Q: What does r2SCAN+rVV10 give for RbAgTmCl5 [C2/c, No. 15]?
A: The valence-band separation Ev1 − Ev2 is 0.10 eV.

Q: What does r2SCAN+rVV10 give for GaPSe2S2 [P1, No. 1]?
A: The valence-band separation Ev1 − Ev2 is 0.51 eV.

Q: What does r²SCAN give for Nb3O7F [Pnma]?
A: The valence-band separation Ev1 − Ev2 is 0.00 eV.

Q: What does r2SCAN+rVV10 give for Pb3Te2S [Immm, No. 71]?
A: The valence-band separation Ev1 − Ev2 is 0.35 eV.

Task: estimate the r2SCAN+rVV10 result for Pd(SO4)2 [C2/m, No. 12].
Answer: valence-band separation Ev1 − Ev2 0.28 eV

Q: What does r²SCAN give for Pb4Ti3TeO13 [R3m]?
A: The valence-band separation Ev1 − Ev2 is 0.00 eV.

Task: estimate the r²SCAN result for Cd2ZnTeO6 [R3, No. 146].
Answer: valence-band separation Ev1 − Ev2 0.00 eV

Q: What does r²SCAN give for AgN3O4 [Pbca, No. 61]?
A: The valence-band separation Ev1 − Ev2 is 0.00 eV.